Calculated properties

Nb2WMo3 (Cmm2) (-3% biaxial strain in the (001) plane) was studied in PBE, where its density of states within about 0.2 eV of the Fermi level equals 0.531 states/eV per atom, its energy relative to the unstrained cell equals 37.30 meV/atom and its mean in-plane stress, positive in tension equals -12.66 GPa.
Within rev-vdW-DF2, VWN2 (Pmn21, orthorhombic) (biaxially strained by +1.5% in the (001) plane) is found to have a density of states within about 0.2 eV of the Fermi level of 0.664 states/eV per atom.
ZrMoN2 (R-3m, rhombohedral) (under 10 GPa pressure) was studied in rSCAN, where its density of states within about 0.2 eV of the Fermi level equals 0.481 states/eV per atom and its mean Fermi velocity equals 5.103 10⁵ m/s.
Within PBE, Hf4C3N (Pm-3m, cubic) (+2.4% biaxial strain parallel to (001), zero out-of-plane strain) is found to have a density of states within about 0.2 eV of the Fermi level of 0.182 states/eV per atom, an energy relative to the unstrained cell of 25.83 meV/atom and a mean in-plane stress, positive in tension of 13.28 GPa.
LiFeP (P4/nmm) was studied in PBEsol, where its density of states within about 0.2 eV of the Fermi level equals 0.517 states/eV per atom.
Within PBE, FePtNi2 (P-6m2, hexagonal) (+1.2% [1-100] uniaxial strain) is found to have a density of states within about 0.2 eV of the Fermi level of 1.085 states/eV per atom, a mean Fermi velocity of 2.897 10⁵ m/s, a spin polarisation near the Fermi level of -66.17 %, a largest spin moment on one atom of 2.727 μB, an energy relative to the unstrained cell of 1.360 meV/atom and a uniaxial stress, positive in tension of 2.980 GPa.
Within r²SCAN, BaLaTi2O6 (Fm-3m, cubic) is found to have a density of states within about 0.2 eV of the Fermi level of 0.271 states/eV per atom.
Within r²SCAN, PbSrTa2O6 (P4/mmm, tetragonal) (+1.5% biaxial strain parallel to (110), zero out-of-plane strain) is found to have a density of states within about 0.2 eV of the Fermi level of 0.376 states/eV per atom and a mean in-plane stress, positive in tension of 6.164 GPa.
Within TPSS, MnPtPdNi (Pmmm, orthorhombic) (+5.4% shear deformation between [001] and [100]) is found to have a density of states within about 0.2 eV of the Fermi level of 0.813 states/eV per atom, a mean Fermi velocity of 3.582 10⁵ m/s, a spin polarisation near the Fermi level of -1.26 % and a largest spin moment on one atom of 3.605 μB.
In3B5C (Amm2, orthorhombic) was studied in revPBE, where its density of states within about 0.2 eV of the Fermi level equals 0.218 states/eV per atom.
Within PBEsol, Mn3AgZn4 (Cmmm, orthorhombic) (constrained to the Mn3CuZn4 lattice) is found to have a density of states within about 0.2 eV of the Fermi level of 0.640 states/eV per atom, a spin polarisation near the Fermi level of -46.39 % and a largest spin moment on one atom of 2.772 μB.
Within LDA, HfMoNbSe6 (P3m1, trigonal) is found to have a density of states within about 0.2 eV of the Fermi level of 0.456 states/eV per atom.
Pd5InP (P4/mmm, tetragonal) was studied in PBEsol, where its density of states within about 0.2 eV of the Fermi level equals 0.161 states/eV per atom.
Ni2Pd4Ge2Si (Pm, monoclinic) was studied in PBEsol, where its density of states within about 0.2 eV of the Fermi level equals 0.252 states/eV per atom.
Ni6Si2Ge (P-6, hexagonal) (under 10 GPa pressure) was studied in PBE, where its density of states within about 0.2 eV of the Fermi level equals 0.321 states/eV per atom.
Within WC, a sheet of GeGaSbTe4 is found to have a density of states within about 0.2 eV of the Fermi level of 0.391 states/eV per atom.
PbSiBi2 (P3m1, trigonal) was studied in PBE, where its density of states within about 0.2 eV of the Fermi level equals 0.571 states/eV per atom.
Within PBE, PtPdSi2 (P21/m, monoclinic) (+1.5% shear deformation between [010] and [001]) is found to have a density of states within about 0.2 eV of the Fermi level of 0.252 states/eV per atom, an energy relative to the unstrained cell of 0.870 meV/atom and a shear stress of 1.212 GPa.
Na2MgCd (P63/mmc, hexagonal) was studied in PBE, where its density of states within about 0.2 eV of the Fermi level equals 0.506 states/eV per atom, its shear modulus (Hill average) equals 8.46 GPa, its Young's modulus (Hill average) equals 22.22 GPa, its elastic constant C11 equals 38.42 GPa, its elastic constant C12 equals 18.97 GPa and its elastic constant C13 equals 10.38 GPa.
Within TPSS, ZnB4In (Pmmm, orthorhombic) is found to have a density of states within about 0.2 eV of the Fermi level of 0.146 states/eV per atom.
In2O (Pn-3m, cubic) was studied in RPBE, where its density of states within about 0.2 eV of the Fermi level equals 0.560 states/eV per atom.
Within r²SCAN, MgAg5Cd4 (P4/mmm, tetragonal) (biaxially strained by -3% in the (110) plane) is found to have a density of states within about 0.2 eV of the Fermi level of 0.234 states/eV per atom, an energy relative to the unstrained cell of 20.13 meV/atom and a mean in-plane stress, positive in tension of -6.164 GPa.
Within PBEsol, SiPb (I-4m2) is found to have a density of states within about 0.2 eV of the Fermi level of 0.476 states/eV per atom and a mean Fermi velocity of 12.13 10⁵ m/s.
Within PBE, a nanosheet of NbS2 (biaxially strained in plane by +1.5%) is found to have a density of states within about 0.2 eV of the Fermi level of 0.936 states/eV per atom, an energy relative to the unstrained cell of 7.105 meV/atom and a mean in-plane stress, positive in tension of 2.089 N/m.
Within rSCAN, Ti2V2Si3Ge (Pmm2, orthorhombic) is found to have a density of states within about 0.2 eV of the Fermi level of 0.584 states/eV per atom.
Co2Ni (P4/nmm) was studied in LDA, where its density of states within about 0.2 eV of the Fermi level equals 1.115 states/eV per atom, its spin polarisation near the Fermi level equals -61.58 % and its largest spin moment on one atom equals 1.557 μB.
Within PBE+rVV10L, RuFe (Cm, monoclinic) (biaxially strained by -0.5% in the (001) plane) (remark: doubtful) is found to have a density of states within about 0.2 eV of the Fermi level of 1.439 states/eV per atom.
RbLaTiNbO6 (F-43m, cubic) was studied in PBEsol, where its density of states within about 0.2 eV of the Fermi level equals 0.215 states/eV per atom.
rock-salt VN (Fm-3m) was studied in LDA, where its density of states within about 0.2 eV of the Fermi level equals 0.834 states/eV per atom and its mean Fermi velocity equals 4.379 10⁵ m/s.
Pt3Hg (Pm-3m, cubic) was studied in WC, where its density of states within about 0.2 eV of the Fermi level equals 1.017 states/eV per atom and its mean Fermi velocity equals 3.784 10⁵ m/s.
Within r²SCAN+rVV10, HfZr (Cmmm) (at 4.5 GPa) is found to have a density of states within about 0.2 eV of the Fermi level of 1.426 states/eV per atom and a mean Fermi velocity of 3.890 10⁵ m/s.
SnMoTe4 (P2/m, monoclinic) was studied in vdW-DF, where its density of states within about 0.2 eV of the Fermi level equals 0.713 states/eV per atom.